Computed values

Within HSE03, the (100) tetragonal Sr2GaTaO6 surface [I4/m, no. 87] (d_slab = 11.1 Å) is found to have a calculated smallest direct gap of 4.491 eV.
the (11-20) rhombohedral GaAlSbAs surface [R3m, no. 160] (d_slab = 6.3 Å) was studied in r2SCAN+D3(BJ), where its calculated smallest direct gap equals 0.496 eV.